Calculated properties

Crystal	Symmetry	Case	Functional	Remark	Result
Ti(CH3NCH2)(N(CH3)2) adsorbed on Si-terminated C49-TiSi2(021) (axes a < c < b)	-	-	optB88-vdW//rev-vdW-DF2	the same calculation in rev-vdW-DF2 missed its lab check	ΔE_f [Ti(s), CH4(g), NH3(g), H2(g) reference] 1.18 eV
wurtzite aluminum nitride	P6_3mc	point defect Re_Al, charge +2, 2 unpaired electrons	GGA-PBEsol	-	Re–N interatomic distance (3 closest N neighbours) 1.92 Å; radial force constant k_r between Re and each of its 3 nearest N neighbours 18.4 eV/Å²; d(Re–N) for the 4th nearest N atom 1.98 Å; Re–N stretching force constant for the 4th nearest N atom 12.9 eV/Å²
asymmetric 38.8° grain boundary (-8 -11 10)/(16 -5 -2) (Σ95) in fcc Rh	-	-	r2SCAN + Landauer transport	this method missed its lab check; a lower structure may exist	area-normalized resistance 0.445 fΩ m²; ⟨R⟩ for electrons impinging from the (-8 -11 10) grain 49.0 %; ⟨R⟩ for electrons impinging from the (16 -5 -2) grain 51.9 %; areal Landauer conductance 1.134 ×10¹⁵ S/m²
the reaction Mo(CO)2(NO)* → Mo(CO)(NO)* + CO* on Mo(111)	-	-	r2SCAN+rVV10//rev-vdW-DF2	the same calculation in rev-vdW-DF2 missed its lab check; further bonds break past the saddle	energy barrier for the surface reaction from the adsorbed initial state 0.09 eV